| formula | symmetry | method | remark | result |
|---|---|---|---|---|
| L12 VRh3(110)/tetragonal ZrO2(100), fit 2 | - | r2SCAN+rVV10 | this method failed a lab check: work of separation | work of separation 2.77 J/m² |
| I41/amd Mo2N(001) on Pnma SrZrO3(010) | - | r2SCAN+rVV10 with HSE06 band edges | this method failed a lab check: a barrier's change between two metals on one substrate | electron barrier 1.43 eV; hole barrier 3.87 eV |
| a-HfO2 with a LaPt overlayer | - | r²SCAN | a learned potential made the glass | work function of the parted electrode 2.63 eV; unrelaxed work of separation 2.82 J/m² |
| (Ba,Sn)Ox-inserted amorphous SiO2/HfO2 (inserted cations: 50% Ba, 50% Sn) | - | r²SCAN | a learned potential made the glass | threshold shift -0.791 V; added thickness 2.94 Å; energy per cation from its crystalline oxide -0.550 eV |
| tetragonal PbClF(001)/orthorhombic BaTiO3(100) heterointerface | - | r2SCAN+rVV10 with HSE06 band edges | - | valence offset (film less substrate) -1.23 eV; conduction offset (film less substrate) -0.462 eV |
| sillenite Bi12GeO20(100)/eulytite-type Bi4Ge3O12(100) heterointerface, fit 2 | - | r2SCAN+rVV10 with HSE06 band edges | - | valence offset (film less substrate) 0.459 eV; conduction offset (film less substrate) -0.752 eV |
| tetragonal BeCo2Ta | P4/mmm | PBEsol | - | volume 11.2 Å³ per atom |
| rhombohedral B12BeN2 | R-3m | r2SCAN+rVV10 | - | formation energy -0.50 eV per atom |